We ran DFT-PBE on CoNi2Si6 (Immm) (-0.5% biaxial strain in the (001) plane) and found that its density of states within about 0.2 eV of the Fermi energy is 0.144 states/eV per atom.
When TiWVC2 (R3m) (+3.6% biaxial strain in the (0001) plane) is calculated with DFT-PBEsol, the density of states within about 0.2 eV of the Fermi energy is 0.406 states/eV per atom, the strain energy per atom is 39.27 meV per atom and the average in-plane stress (tensile positive) is 15.53 GPa.
We ran DFT (r2SCAN) on C3Ge3Si4 (Imm2) and found that its density of states within about 0.2 eV of the Fermi energy is 0.179 states/eV per atom.
When Hf5C2N3 (C2/m) (-4.5% biaxial strain parallel to (001)) is calculated with DFT (LDA), the density of states within about 0.2 eV of the Fermi energy is 0.213 states/eV per atom, the strain energy per atom is 103.5 meV per atom and the average in-plane stress (tensile positive) is -34.14 GPa.
When Hf2Ti2CN3 (Pmm2) (+1.8% shear, axes [010] and [001]) is calculated with DFT-PBE, the density of states within about 0.2 eV of the Fermi energy is 0.369 states/eV per atom, the strain energy per atom is 1.583 meV per atom and the tangential stress is 2.607 GPa.
We ran DFT (LDA) on ReSTe (R3m) and found that its density of states within about 0.2 eV of the Fermi energy is 0.812 states/eV per atom and its mean carrier speed at the Fermi energy is 2.860 10⁵ m/s.
When SrPbRu2O6 (Amm2) is calculated with DFT-PBE, the density of states within about 0.2 eV of the Fermi energy is 0.548 states/eV per atom.
We ran DFT (r2SCAN) on HfZr4N5 (R-3m) (+2% biaxial strain in the (0001) plane) and found that its density of states within about 0.2 eV of the Fermi energy is 0.327 states/eV per atom.
When Ni2GeSi (P21) is calculated with DFT-PBEsol, the density of states within about 0.2 eV of the Fermi energy is 0.360 states/eV per atom.
We ran DFT-PBE on CoFePt2Ni4 (Pmmm) (+0.8% biaxial strain in the (001) plane) and found that its density of states within about 0.2 eV of the Fermi energy is 1.184 states/eV per atom, its spin polarization near the Fermi level is -66.00 % and its maximum spin magnetic moment on a single atom is 2.912 μ_B.
We ran PW91 on AuCu3Sn4 (C2/m) (+4.5% shear, axes [010] and [100]) and found that its density of states within about 0.2 eV of the Fermi energy is 0.337 states/eV per atom, its strain energy per atom is 5.273 meV per atom and its tangential stress is 1.859 GPa.
When Mn2FePd3 (Cmmm) (+1.8% shear strain between [100] and [001]) is calculated with DFT (LDA), the density of states within about 0.2 eV of the Fermi energy is 1.093 states/eV per atom, the spin polarization near the Fermi level is -20.43 %, the maximum spin magnetic moment on a single atom is 3.248 μ_B, the strain energy per atom is 1.454 meV per atom and the tangential stress is 1.955 GPa.
We ran DFT-PBEsol on LiAu2Sb2 (I4/mmm) and found that its density of states within about 0.2 eV of the Fermi energy is 0.286 states/eV per atom.
We ran revPBE on TaAl (P4/mmm) (remark: doubtful) and found that its density of states within about 0.2 eV of the Fermi energy is 0.389 states/eV per atom.
When MgZn3B (P6/mmm) (at a pressure of 6 GPa) is calculated with DFT-PBEsol, the density of states within about 0.2 eV of the Fermi energy is 0.309 states/eV per atom.
When Ni3IrGe2Si2 (I4mm) (-2% uniaxial deformation along [110]) is calculated with DFT (r2SCAN), the density of states within about 0.2 eV of the Fermi energy is 0.210 states/eV per atom.
We ran DFT-PBEsol on AlRhCo2 (R-3m) (fixed IrRhCo2 cell) and found that its density of states within about 0.2 eV of the Fermi energy is 1.265 states/eV per atom, its mean carrier speed at the Fermi energy is 2.321 10⁵ m/s, its spin polarization near the Fermi level is -28.22 % and its maximum spin magnetic moment on a single atom is 1.273 μ_B.
When ScSbSeTe2 (R3m) (-2% biaxial strain parallel to (0001)) is calculated with DFT (LDA) (remark: doubtful), the density of states within about 0.2 eV of the Fermi energy is 0.032 states/eV per atom.
When a free-standing 2D crystal of ordered TiS0.5Se1.5 is calculated with LDA (VWN), the density of states within about 0.2 eV of the Fermi energy is 0.259 states/eV per atom.
When Zr4CrN5 (I4/m) is calculated with DFT (r2SCAN), the density of states within about 0.2 eV of the Fermi energy is 0.324 states/eV per atom, the spin polarization near the Fermi level is 17.55 % and the maximum spin magnetic moment on a single atom is 3.051 μ_B.
When ordered Co2Hf0.5Zr0.5Si2 (P4/mmm) (+2.4% uniaxial deformation along [110]) is calculated with DFT-PBEsol, the density of states within about 0.2 eV of the Fermi energy is 0.588 states/eV per atom, the strain energy per atom is 6.832 meV per atom and the uniaxial normal stress (compression negative) is 6.594 GPa.
When ZrMoN2 (P-3m1) (+3% biaxial strain parallel to (11-20)) is calculated with WC, the density of states within about 0.2 eV of the Fermi energy is 0.299 states/eV per atom.
When PdNi3Si4 (Pm) ((100) plane strained biaxially by +2%, remaining dimensions unchanged) is calculated with DFT-PBE, the density of states within about 0.2 eV of the Fermi energy is 0.338 states/eV per atom and the average in-plane stress (tensile positive) is 6.130 GPa.
When HfCoNiSi2 (Cmme) is calculated with DFT (LDA), the density of states within about 0.2 eV of the Fermi energy is 0.584 states/eV per atom.